First-principles data

Formula, Symmetry, System, Method, Density of electronic states g(E) within roughly 0.2 eV on either side of the Fermi level [states/eV per atom], Mean in-plane stress (negative in compression) [GPa]
Cd4MgO5, #87, -2% (100) biaxial strain, PBEsol, 0.090, -4.636